DFT (r2SCAN) run on monoclinic (P21/c) Hf0.5Zr0.5O2 with La on 12.5% of the cation sites, Si on 6.25% of the cation sites and compensating vacancies on 3.12% of the O sites, stress-free, one quasi-random Hf13Zr13La4Si2O62 cell (remark: not checked against measurements) finished: one third of the trace of the optical dielectric tensor = 4.49
DFT (r2SCAN) run on V_OH defect (one H inside an O vacancy) in a-In-Ga-Zn-O with In:Ga:Zn = 4:2:3, -1 charge state, H–Zn bond lengths 1.69 Å and 1.82 Å, shortest H···O distance 2.54 Å (remark: a learned potential made the glass; this method's wavenumbers just missed their lab check) finished: highest harmonic wavenumber of H = 1374 cm^-1, Q_B(H) = -0.46 e
a collision-limit estimate on ωB97M(2)//PBE0-D3(BJ) run on the gas-phase reaction SnH2(C2H4) → SnH2 + C2H4 (remark: not checked against measurements) finished: log10 of the upper limit to the high-pressure-limit rate constant (s⁻¹) at 200 °C = 10.9, log10 of the upper limit to the high-pressure-limit rate constant (s⁻¹) at 300 °C = 11.9, log10 of the upper limit to the high-pressure-limit rate constant (s⁻¹) at 400 °C = 12.6
transition-state theory on HSE06-D3(BJ)//r²SCAN+rVV10 with a CCSD(T) cluster correction run on α-quartz SiO2(0001) with a geminal silanol density of 9.7 nm⁻², etch step (*O)2SiF2 + Cl2(g) → (*O)SiClF2 + *OCl (Cl2 breaking the Si-O back bond), simulation box with 1.44 nm² in-plane area (remark: r2SCAN+rVV10 missed its lab check on barriers; a lower path may exist) finished: log₁₀ of the barrier-crossing rate (s⁻¹ per free site) from the gas phase at 25 °C and 1 Torr = -51.1, log₁₀ of the barrier-crossing rate (s⁻¹ per free site) from the gas phase at 250 °C and 1 Torr = -28.4, log₁₀ of the barrier-crossing rate (s⁻¹ per free site) from the gas phase at 600 °C and 1 Torr = -16.2, common logarithm of the rate coefficient in s⁻¹ for crossing the barrier from the adsorbed state at 25 °C = -46.2, common logarithm of the rate coefficient in s⁻¹ for crossing the barrier from the adsorbed state at 250 °C = -21.6, common logarithm of the rate coefficient in s⁻¹ for crossing the barrier from the adsorbed state at 600 °C = -8.4
ωB97M-V/SMD//B3LYP-D4 with 12 explicit outer waters run on aqueous half-reaction [Fe(NH3)(H2O)5]³⁺ + e⁻ ⇌ [Fe(NH3)(H2O)5]²⁺ (remark: the method's mean absolute error on like measurements is 0.19 V) finished: standard redox potential (vs. SHE) = 1.04 V
r²SCAN+rVV10 run on clean Si(111)-2×2 with adatoms, gain peak (mostly the symmetric C-H stretch of CH3 bonded to Si) in the infrared difference spectrum (after less before, reacting groups only, field normal to the surface, 20 cm-1 line width) of the step SiH3CH3(g) → SiH2CH3* + H* (at an adatom and the nearest rest atom (bare Si and bare Si)), 1.5 nm² cell (remark: the product may have lower forms) finished: band position (harmonic approximation) = 3018 cm^-1
ωB97M-V//r²SCAN+rVV10 run on amorphous HfO2 with 6.7 F per nm², ligand transfer F* + Hacac → acac* + HF, which hands acac to a top Hf atom (originally bonded to 5 F and 1 O), 1.19 nm² cell (remark: r2SCAN+rVV10 missed its lab check on barriers; a higher saddle may lie on the way; one patch of a glass that a learned potential made; the barrier may be largely the molecule's release from another site; the saddle may be that of another motion; the surface is metastable, as it has a lower form) finished: activation energy from the adsorbed state = 1.26 eV, E_TS − E_separated reactants = -0.37 eV, reverse barrier from an intermediate = 0.42 eV
PBEsol on HSE06 geometries run on rutile titanium dioxide (space group P42/mnm, #136), substitutional Fe impurity at the Ti site (FeTi), charge +2, spin 2, about Cs symmetry, nucleus: Fe with 6 O at 1.76 to 1.91 Å, part of the defect and with the most spin finished: spin density integrated over the atom's Voronoi cell = 2.173 electrons
PBE0-D3(BJ)/SMD//B3LYP-D4 with no outer waters run on aqueous conversion of [Ce(HO2)(OH)(H2O)5]⁺ (distorted dodecahedral, doublet, ligand bound by 1 O and 1 OH, protonated at coordinated O) to [Ce(HO2)(OH)(H2O)3]⁺ (trigonal prismatic, doublet, ligand bound by 1 O and 1 OH, protonated at coordinated O), balanced by liquid water; ligand, in any protonation state: peroxide (remark: not checked against measurements) finished: standard Gibbs free energy change at 25 °C = -8.2 kJ mol⁻¹
RPBE + harmonic transition-state theory on rescaled r²SCAN geometries and vibrations run on vanadium disilicide (space group P6222, #180), interstitial H (H_{i}) diffusion, ∥ [001] (fastest axis), w/o tunneling (remark: not checked against measurements) finished: log10 diffusivity (m²/s, T = 100 °C) = -11.4, log10 diffusivity (m²/s, T = 400 °C) = -9.1, log10 diffusivity (m²/s, T = 800 °C) = -8.0, diffusion E_a (local Arrhenius slope, 400 °C) = 0.39 eV, log10 of the diffusion pre-exponential factor D_0 (m²/s) at 400 °C = -6.2
HSE06 on r²SCAN geometries run on InGaZnO4 with an amorphous structure, O atom (bonded to 2 In and 2 Zn at 1.93 to 2.25 Å), defect-free, melt-quenched sample 7 (remark: such values missed their lab check; a learned potential made the glass) finished: ¹⁷O QCC (C_Q) = 1.88 MHz
hybrid DFT (HSE06) run on zinc-blende Si0.5Ge0.5, interstitial H complexed with a vacant Si site (H_{i}–Vac_{Si}), ordered alloy, lowest-energy configuration for each charge state (remark: not checked against measurements) finished: Ω_rel for q = +1 with E_F at the valence-band maximum = -2.3 Å3, relaxation volume at charge +1, Fermi level at the bottom of the conduction band = -5.1 Å3, dE_f/dε_∥ ((001) biaxial strain, tension positive, charge state +1, E_F = E_VBM) = 16 meV/%, lowest slope of formation energy vs. tensile strain among defect orientations, uniaxial stress along [110], charge +1, Fermi level at the valence band maximum = -40 meV/%, formation energy change per unit tensile strain under [110] uniaxial stress, highest value over orientations, q = +1, E_F at the valence band maximum = 55 meV/%
RPBE on r²SCAN geometries run on NbN (space group P-6m2), Mo migration by the vacancy mechanism, on Nb's site, paired with a vacancy of Nb, rich limits set by the pure elements or spontaneous vacancies, ignoring other compounds (remark: the same calculation in r2SCAN missed its lab check; diffusion in real samples may be far faster) finished: Q with thermal equilibrium vacancies (Nb-rich limit) = 6.09 eV, Q with thermal equilibrium vacancies (N-rich limit) = 4.18 eV
hybrid DFT (HSE06) run on sinoite (disilicon dinitride oxide), vacant N site complexed with an O-on-N antisite defect (VN–ON), charge -1, spin 1/2, about C1 symmetry, nucleus: Si with 1 O at 1.65 Å, 2 N at 1.75 to 1.77 Å and 1 Si at 2.25 Å, 2.25 Å from the atom with the most spin (remark: the isotropic part lacks core polarization) finished: smallest-magnitude principal value of the ²⁹Si hyperfine tensor = 17.5 MHz, ²⁹Si principal hyperfine coupling constant (intermediate in magnitude) = 25.1 MHz, ²⁹Si HF tensor principal value A_ii (largest in magnitude) = 27.9 MHz
PBEsol + Boltzmann transport with a constant mean free path run on Os2SrP2 (space group I4/mmm, #139), r2SCAN-relaxed structure (remark: the same calculation in r2SCAN missed its lab check) finished: weak-field ordinary Hall coefficient at 295 K with the magnetic field along the a axis = 3.66 ×10⁻¹⁰ m³/C, weak-field ordinary Hall constant at 295 K for a c-axis field (positive if hole-like) = -2.77 ×10⁻¹⁰ m³/C, low-field ordinary Hall constant at 295 K, averaged over field directions (positive if hole-like) = 1.51 ×10⁻¹⁰ m³/C
rev-vdW-DF2//r²SCAN+rVV10 run on amorphous MoO3, OH coverage 4.1 nm⁻² (native MoOx model), reaction [C4H9O3P]H* + MoO2Cl2 → [C4H9O3P]MoO2Cl* + HCl at a full inhibitor layer of butylphosphonic acid (bound by BuPO3H2 + OH* → PC4H10O3* + H2O; 3.4 per nm²), less one molecule per cell,, 1.46 nm² of surface per supercell (remark: not checked against measurements; a structure isn't fully relaxed; from a constrained structure, not a true saddle; one patch of a glass that a learned potential made; the reference layer relaxed to a lower form) finished: energy of the transition state with respect to the separated reactants = 0.18 eV, activation barrier from the adsorbed state = 0.74 eV
RPBE//rev-vdW-DF2 run on reaction Ru(C2H5)Cp(CO)2* → Ru(CH3CH)Cp(CO)2* + H* on Ru(0001) precovered with 3.1 C2H5 per nm², slab area 1.59 × 10⁻¹⁴ cm² per cell (remark: the barrier may be too high, as the path starts above the reactants' lowest state; the reactant is unbound in this method, so this means little) finished: activation barrier relative to the adsorbed reactant = 0.87 eV
r²SCAN+rVV10 run on bare Cu(111) surface, N atom (bonded to 2 C and Si) of intact adsorbed SiH3(NiPr2), surface coverage 1.14 nm⁻² (remark: at best metastable, as a reacted form is lower) finished: smallest bond length d(N–C) = 1.48 Å, N-C bond length (max) = 1.49 Å, d(N–Si) = 1.74 Å, height above the topmost non-hydrogen atom of the adsorbate-free surface = 2.9 Å
r²SCAN-D4//ωB97X-D3(BJ) run on reaction PtBr(CO)(g) → PtBr(g) + CO(g) (remark: not checked against measurements) finished: bond strength (BDE, 0 K) = 3.03 eV
a collision-limit estimate on ωB97M(2)//PBE0-D3(BJ) run on the gas-phase reaction [Mg(OSiMe3)2]2 → 2 Mg(OSiMe3)2 (remark: not checked against measurements) finished: log10 of the upper limit to the high-pressure-limit rate constant (s⁻¹) at 200 °C = -9.3, log10 of the upper limit to the high-pressure-limit rate constant (s⁻¹) at 300 °C = -4.0, log10 of the upper limit to the high-pressure-limit rate constant (s⁻¹) at 400 °C = -0.3
harmonic transition-state theory on optB88-vdW//rev-vdW-DF2 run on NbCl4* → NbCl3* + Cl* on the Si-terminated NbSi2(10-12) surface (remark: the same calculation in rev-vdW-DF2 missed its lab check on barriers; the saddle is mainly another motion than the bond's breaking) finished: log10 of the forward rate constant in s⁻¹ at 200 °C = 11.9, log10 of the forward rate constant in s⁻¹ at 300 °C = 12.1, log10 of the forward rate constant in s⁻¹ at 400 °C = 12.2
scalar-relativistic r²SCAN run on an isolated pair of neutral Sr and Ta atoms, lowest electronic state found, spin-unrestricted finished: net number of unpaired electrons at 0.35 Å = 3, net number of unpaired electrons at 0.4 Å = 1, net number of unpaired electrons at 0.45 Å = 1, net number of unpaired electrons at 0.5 Å = 1, net number of unpaired electrons at 0.6 Å = 1, net number of unpaired electrons at 0.7 Å = 1
PW6B95-D3(BJ)//ωB97X-D3(BJ) run on pre-reaction complex of the gas-phase ligand exchange MoF5 + SiH2Cl2 → MoClF4 + SiH2ClF, spin doublet (remark: not checked against measurements) finished: 298 K enthalpy referenced to the isolated reactants = -31.6 kJ mol⁻¹
r²SCAN+rVV10 run on t-phase HfO2 (space group P42/nmc) with 12.5 cation% La and 12.5 cation% Ta, no applied stress, one SQS realization with cell contents Hf24La4Ta4O64 (remark: the tetragonal cell is distorted, and is tetragonal only on average) finished: average QTAIM atomic charge of La = 2.16 e, average QTAIM atomic charge of Hf = 2.73 e, average QTAIM atomic charge of Ta = 3.00 e, average QTAIM atomic charge of O = -1.35 e
PBEsol ΔSCF on r²SCAN+rVV10 geometries run on Mo(110) with one threefold-site O atom per two top-layer Mo atoms (2×1 periodicity), C atom (in C2F3O2; bonded to 3 F and C) of reacted CF3COOH (split into C2F3O2 (on Mo) and H (on Mo)), surface coverage 0.89 nm⁻² (remark: its lab check passed, but had no case like this; other products may be lower) finished: binding energy E_b of the carbon 1s level with respect to the Fermi energy after calibration to one experimental line = 291.70 eV
DFT (r2SCAN) run on amorphous In-Ga-Zn oxide (In:Ga:Zn = 2:2:1), O atom (bonded to 1 In, 1 Ga and 1 Zn at 1.83 to 2.06 Å), defect-free, quenched sample 3 (remark: such values missed their lab check; a learned potential made the glass) finished: ¹⁷O QCC (C_Q) = 5.81 MHz, η_Q = 0.64
rev-vdW-DF2 run on the reaction Rh(CO)* → Rh* + CO* on Al/Rh-terminated RhAl(110) (remark: this method puts whole depositions too far uphill) finished: reaction energy for separately adsorbed reactants and products = 0.17 eV
RPBE//rev-vdW-DF2 run on reaction Co(Me-amd)* → Co* + Me-amd* on Si-terminated CoSi2(111), Me-amd: N,N'-dimethylacetamidinate (remark: this method puts whole depositions too far uphill) finished: reaction energy for separately adsorbed reactants and products = 0.54 eV
r²SCAN+rVV10//rev-vdW-DF2 run on the reaction Mo(NH)(OH)* → MoO(NH)* + H* on Mo/N-terminated β-Mo2N(001) (remark: this method puts whole depositions too far uphill) finished: reaction energy for separately adsorbed reactants and products = -0.60 eV
LC-ωPBE-D3(BJ)/SMD//B3LYP-D4 run on aqueous cleavage of the Si-O bond of Si(OH)3-OC2H5 (a cluster model of deposited SiO2) by acid hydrolysis with H3O⁺, 3 additional explicit water molecules, 1 M etchant, associative mechanism (remark: this method missed its lab check; the change with temperature is unreliable; probably too high, as the hydronium must stay beside the bond) finished: log10 of the pseudo-first-order Eyring rate constant per bond in s⁻¹ at 80 °C and 1 mol/L etchant = 0.7, log10 of the pseudo-first-order Eyring rate constant per bond in s⁻¹ at 160 °C and 1 mol/L etchant = 1.0
PBE0-D3(BJ)//ωB97X-D3(BJ) run on gas-phase dissociative ionization e⁻ + PMe2(SMe) → PMe2⁺ + SMe + 2 e⁻ (remark: not checked against measurements) finished: 0 K thermochemical threshold energy = 10.78 eV
r²SCAN + T-matrix and Boltzmann transport run on beta-Si3N4 (space group P63/m), interstitial O, neutral, 1e20 defects/cm³ (remark: this method missed its lab check; this method makes the pure crystal's conductivity far too high) finished: in-plane (⊥ c) lattice thermal conductivity at 300 K = 102 W m⁻¹ K⁻¹, c-axis lattice thermal conductivity κ_L at 300 K = 203 W m⁻¹ K⁻¹